hexagonal La2O3 [P-3m1], F on O's site next to a vacancy of La, charge -3, spin 1/2, on the O site with 4 La at a mean 2.39 Å, about Cs symmetry, nucleus: La with 7 O at 2.37 to 2.80 Å, 3.86 Å from the atom with the most spin by HSE06 (remark: hardly checked against measurements for such a metal; the orbital term is left out, and may be large; the isotropic part lacks core polarization) -> ¹³⁹La A-tensor principal component (smallest in magnitude) -2.39 MHz, lanthanum-139 principal hyperfine constant A2 (second largest in magnitude) -13.7 MHz, largest-magnitude principal value of the HFC tensor A(¹³⁹La) -15.6 MHz
a-In–Ga–Zn–O with cation ratio In:Ga:Zn = 1:4:1, O atom (bonded to 1 In and 2 Ga; 3.78 Å from the defect) at an O vacancy (charge +2; the missing O was bonded to 3 Ga; nearest metals Ga at 2.4 Å, Ga at 2.8 Å, Ga at 2.9 Å, Ga at 3.2 Å and Ga at 3.3 Å) by r²SCAN (remark: such values missed their lab check; a learned potential made the glass; includes a lasting rearrangement of the glass) -> ¹⁷O quadrupole coupling C_Q (eQV_zz/h) 4.30 MHz, asymmetry ηQ of the quadrupole coupling tensor 0.70
adsorbate-free Ir(111), band of the skeletal bend at CH bonded to two C and Ru (mixed with the antisymmetric Ru-C stretch of CH bonded to two C and Ru; the lower in wavenumber of 2 such; 2 modes per cell) at the reacting site after the step RuCp2 → Ru(C5H5)* + C5H5*, 1.0 nm² cell by PBEsol (remark: not checked against measurements; the product may have lower forms) -> infrared band strength per cell for out-of-plane polarisation 0.1 km/mol
α-cristobalite SiO2(101) with 4.9 single silanols per nm², band of the O-H stretch of weakly hydrogen-bonded OH bonded to Si (the higher in wavenumber of 2 such; one mode per cell) at the reacting site before the step O-SiMe3* + AlMe2(OiPr) → O-AlMe(OiPr)* + SiMe4 (earlier: SiMe3(NMe2) binds at O-H and loses NMe2 as HNMe2), 1.6 nm² cell by r²SCAN+rVV10 (remark: such values missed their lab check in r2SCAN+rVV10; rough for a hydrogen-bonded group) -> anharmonic vibrational frequency in the Morse approximation 3565 cm⁻¹
cubic Y2O3 [Ia-3], Ge on Y's site next to a vacancy of O, charge +1, on the Y site with 6 O at 2.25 to 2.33 Å by r²SCAN (remark: such values missed their lab check) -> initial-state O 1s core-level binding energy shift relative to the pristine crystal for an atom 3.8 Å from the defect center 0.25 eV, initial-state O 1s core-level binding energy shift relative to the pristine crystal for an atom 4.5 Å from the defect center 0.24 eV, initial-state O 1s core-level binding energy shift relative to the pristine crystal for an atom 4.6 Å from the defect center 0.31 eV, initial-state O 1s core-level binding energy shift relative to the pristine crystal for an atom 5.2 Å from the defect center 0.52 eV
Ti3SiC2 [P63/mmc], Bi diffusion by exchange with a vacancy, on Si's site, paired with a vacancy of Si by PBEsol on r²SCAN geometries (remark: not checked against measurements; activation energies built on it missed their lab check) -> barrier to migration parallel to the (001) plane 0.84 eV, E_saddle,max (solute hops) − E_min (solute–vacancy pair) 0.84 eV
a-In–Ga–Zn–O with cation ratio In:Ga:Zn = 2:1:3, O atom (neighbours Zn at 1.88 Å (which has 4 O), Zn at 1.91 Å (4 O), Zn at 1.93 Å (4 O); 2.98 Å from the defect) at an O vacancy (charge 0; the missing O was bonded to 2 In, 1 Ga and 1 Zn; nearest metals In at 2.3 Å, In at 2.4 Å, Zn at 2.5 Å, Ga at 3.0 Å and Zn at 3.2 Å) by LAK ΔSCF on r²SCAN geometries (remark: not checked against measurements; a learned potential made the glass) -> O 1s BE shift vs. mean O BE of the defect-free film -0.69 eV
W [Im-3m], ordered alloy formed by replacing 1 out of every 16 W atoms with Te, neutral W15Te cell of symmetry Pm-3m by r²SCAN -> average lattice parameter a referred to the host unit cell 3.180 Å
Si–N bond cleavage in Si(CH3)(OH)2-NHSiH3 (a cluster model of SiCN) by H2F3⁻ in aqueous solution, 3 further explicit waters, etchant at 1 mol/L, an alternative to the lowest path found, associative path by PBE0-D3(BJ)/SMD//B3LYP-D4 (remark: this method missed its lab check; ωB97M-V's Si-N barriers are far below those from measured etch rates) -> ΔG‡ at 25 °C (maximum rise in G from the reactants or any prior minimum) 61.2 kJ mol⁻¹
w-AlN(0001) parallel-plate capacitor (HfN(110) plates, shorted, V = 0), 8 cation planes thick, rock-salt HfN strained to fit the film, abrupt single-domain model by LDA on r²SCAN+rVV10 geometries (remark: not checked against measurements) -> through-thickness electric field in the film (positive along P, negative against it) -5.8 MV/cm
monoclinic HfO2, Nb dopant on a Hf site paired with interstitial O, charge 0, spin 1/2, about C1 symmetry, nucleus: Hf with 7 O at 2.05 to 2.26 Å, 3.12 Å from the atom with the most spin by PBEsol on HSE06 geometries (remark: this charge is never the stable one; the isotropic part lacks core polarization) -> A_iso(¹⁷⁷Hf) -9.14 MHz, dipolar ¹⁷⁷Hf hyperfine coupling constant T (A∥ = a_iso + 2T) -0.31 MHz
antipolar orthorhombic (Pbca) Hf0.25Zr0.75O2 with Ba on 3.12% of the cation sites and compensating vacancies on 1.56% of the O sites, stress-free, one quasi-random Zr24Hf7BaO63 cell by HSE06 on r²SCAN+rVV10 geometries (remark: not checked against measurements) -> calculated band gap (counting any defect levels) 5.42 eV
adsorbate-free Cu(111), band of the bend of CH bonded to two C and Cu (mixed with the bend of CH bonded to two C; the 3rd highest in wavenumber of 8 such; 2 modes per cell) at the reacting site after the step RuCp2 → Ru(C5H5)* + C5H5*, 0.9 nm² cell by r²SCAN+rVV10 (remark: such values missed their lab check in r2SCAN+rVV10; the product may have lower forms) -> intensity-weighted centroid of the harmonic frequencies 1053 cm⁻¹
GaAs [F-43m], Al on Ga's site at the As core of the 90° Shockley partial, Burgers vector 1/6⟨112⟩, line along ⟨110⟩, glide plane (111), core structure: glide set, with the double-period reconstruction, one defect per 16.0 Å of line by dielectric-dependent r²SCAN hybrid on r²SCAN geometries (remark: the same calculation in r2SCAN missed its lab check in Si; only the best place tried, as it's hardly bound or is repelled) -> defect–dislocation binding energy for q = 0, positive for attraction 0.02 eV
ZrSiO4 [I41/amd], Al on Si's site, charge 0, spin 1/2, about Cs symmetry, nucleus: Si with 4 O at 1.62 to 1.64 Å, 3.98 Å from the atom with the most spin by PBEsol on HSE06 geometries (remark: a lower, rearranged state exists) -> integrated spin magnetization in the atom's Voronoi volume 0.000 electrons
the reaction MoH2Cp2* → MoHCp2* + H* on Mo(110) precovered with 6.8 O per nm², 1.75 nm² cell by harmonic transition-state theory on rev-vdW-DF2 (remark: this method missed its lab check on clean surfaces' barriers; an adsorbate's ring lies on the surface, and has nearly left its metal; may be too fast, as any rise to the separated fragments isn't counted) -> log₁₀ of the forward rate constant kf (s⁻¹) at 200 °C 12.1, log₁₀ of the forward rate constant kf (s⁻¹) at 300 °C 12.3, log₁₀ of the forward rate constant kf (s⁻¹) at 400 °C 12.4
ligand-transfer intermediate in the gas-phase reaction WBr5 + AlCl3 → WBr4Cl + AlBrCl2, doublet, with both the old and the new bonds by PBE0-D3(BJ)//ωB97X-D3(BJ) (remark: not checked against measurements; strong spin-orbit coupling is left out) -> H − H(separated reactants) at 298 K -105.8 kJ mol⁻¹
gaseous InEtCl, name: chloro(ethyl)indium by G0W0@ωB97X-D3(BJ)//ωB97X-D3(BJ) (remark: not checked against measurements) -> negative of the energy of occupied level 7 relative to vacuum, counted from the highest, degenerate levels grouped 13.2 eV, negative of the energy of occupied level 8 relative to vacuum, counted from the highest, degenerate levels grouped 13.5 eV, negative of the energy of occupied level 9 relative to vacuum, counted from the highest, degenerate levels grouped 14.9 eV, negative of the energy of occupied level 10 relative to vacuum, counted from the highest, degenerate levels grouped 15.6 eV, negative of the energy of occupied level 11 relative to vacuum, counted from the highest, degenerate levels grouped 20.4 eV, negative of the energy of occupied level 12 relative to vacuum, counted from the highest, degenerate levels grouped 23.3 eV
amorphous InGaZnO4 with a surface OH density of 6.9 nm⁻², band of the bend of OH bonded to Ga (the higher in wavenumber of 2 such; one mode per cell) at the reacting site before the step O-H* + WF6 → O-WF5* + HF, 1.2 nm² cell by rev-vdW-DF2 (remark: such values missed their lab check in r2SCAN+rVV10; one small patch, and a learned potential made the glass) -> wave number (harmonic) 872 cm⁻¹
h-BN, Mg dopant on a B site, at the measured lattice, charge 0, spin 1/2, about C1 symmetry, nucleus: Mg with 4 N at 1.90 to 2.17 Å, part of the defect, 1.99 Å from the atom with the most spin by HSE06 -> CQ(²⁵Mg) 11.2 MHz, asymmetry of the EFG tensor 0.36, integrated spin magnetization in the atom's Voronoi volume 0.002 electrons, net s-electron spin within the atom's projector augmented-wave sphere -0.004 electrons, integrated p spin density inside the atomic PAW sphere 0.001 electrons, d-projected spin magnetization within the atom's PAW sphere 0.004 electrons
In0.5Ga0.5As(110) with an overlayer of Al2O3, added F atom (bonded to 1 Al at 1.83 Å and 1 Ga at 2.02 Å with an angle of 147°; 0.3 Å into the amorphous Al2O3 from the interface) at a Ga dangling bond (backed by three As) with added F (charge 0; 0.6 Å into the In0.5Ga0.5As from the interface) in a stack by r²SCAN ΔSCF on HSE06 geometries (remark: atoms' shifts narrowly missed their lab check; one small model of the interface; the alloy is an ordered stand-in) -> F 1s line position on the binding-energy scale (In0.5Ga0.5As VBM at zero, calibrated to one measured line) 685.46 eV
bare Ru(0001), band of the wag of CH2 bonded to O and Ru (one mode per cell) at the reacting site after the step OMe* → H2C=O* + H* (earlier: OMe is adsorbed alone), 1.0 nm² cell by PBEsol (remark: not checked against measurements; the product may have lower forms) -> infrared band strength per cell for out-of-plane polarisation 0.0 km/mol
β-Ga2O3 [C2/m], Fe on Ga's site next to interstitial Li, in its lowest form at each charge by r²SCAN (remark: the pair may not be bound; not checked against measurements) -> relaxation volume in charge state +2 with the Fermi level at the valence band maximum 5.4 Å³, relaxation volume of the defect with charge +2, electron chemical potential at the CBM 19.9 Å³
(100) surface of β-ZrF4 with one ZrF4 unit added, ligand transfer F* + Zn(C2H5)2 → C2H5* + ZnF(C2H5), which hands C2H5 to the added Zr atom (originally bonded to 6 F), 1.54 nm² cell by RPBE//r²SCAN+rVV10 (remark: not checked against measurements; the product has a lower form) -> reaction energy from the separated reactants to the separated products 1.48 eV, desorption energy (E_des) of the gas-phase product 0.79 eV
initially bare m-WO3(001) after substitution of 3.7 O/nm² by 2 F per O removed, 1.08 nm² cell by r²SCAN+rVV10 (remark: a rebuilt layer, which a real surface needn't reach) -> initial-state mean Bader charge of the surface tungsten atoms that go on to bond 1 added F 3.13 e, mean QTAIM (Bader) atomic charge of surface W in the modified surface, 1 added F attached 3.21 e, average initial length of the W–O back bonds left unbroken by the modification, for surface W atoms that bond to 1 added F 1.923 Å, mean interatomic distance along intact W–O back bonds in the modified surface, for surface W binding 1 added F 1.908 Å
diffusion of the pair of substitutional Si and a vacancy on Al sites along the coincidence interface of Al-terminated θ-CuAl2(001) with O-terminated α-quartz SiO2(0001), matched at 3:5 surface cells, rotated by 15°, SiO2 strained by 3.5% and -0.4% by PBEsol (remark: the same calculation in r2SCAN missed its lab check; an idealized interface) -> segregation energy referenced to the identical defect in bulk CuAl2 (negative values favor segregation) -1.52 eV
Ni3Si [Pm-3m], Ta migration by the vacancy mechanism, on Ni's site, paired with a vacancy of Ni by PBEsol on r²SCAN geometries (remark: not checked against measurements) -> Eb(solute–vacancy), with Eb > 0 for attraction 0.31 eV
InAl3As4 [P-43m], Bi dopant on an In site, an ordered alloy by HSE06 -> emission bandwidth at room temperature for electron capture by a center of charge +1 0.21 eV
ZrSi2 [Cmcm], Cu diffusion by exchange with a vacancy, on Zr's site, paired with a vacancy of Zr, axes c < a < b by RPBE on r²SCAN geometries (remark: the same calculation in r2SCAN missed its lab check) -> diffusion activation energy at constant vacancy concentration 3.14 eV
Al3Nb [I4/mmm], O in an interstitial position paired with an Al monovacancy, vacancy on the 2b Al site, D022 structure by PBEsol + defect scattering theory (remark: not checked against measurements; only the initial slope, as a whole at.% may add far less) -> direction-averaged residual resistivity per atomic percent in the dilute limit 494 μΩ cm per at.%
α-Al2O3 [R-3c], N on O's site next to Zn on Al's site, in its lowest form at each charge by HSE06 (remark: the supercell may bias an open shell's anisotropy; not checked against measurements) -> strain derivative of the formation energy in charge state 0 under tensile biaxial strain in the (001) plane -193 meV/%, dE_f/dε for uniaxial stress ∥ [100] (ε > 0 in tension, q = 0, min. over orientations) -94 meV/%, strain derivative of the defect formation energy for uniaxial stress along [100] (tensile strain positive), charge state 0, maximum over defect orientations -53 meV/%
monoclinic ZrO2(-111) hydroxylated with 2.3 terminal and 2.3 bridging OH plus 2.3 H2O per nm², etch step HF(g) → F (on 1 Zr) + H (on 1 O) (HF splitting its H-F bond, starting over Zr and O), 1.33 nm² cell by transition-state theory on RPBE//r²SCAN+rVV10 (remark: not checked against measurements) -> log10 of the forward rate constant (s⁻¹) at 25 °C, starting from the adsorbed reactant 11.4, log10 of the forward rate constant (s⁻¹) at 250 °C, starting from the adsorbed reactant 11.9, log10 of the forward rate constant (s⁻¹) at 600 °C, starting from the adsorbed reactant 12.1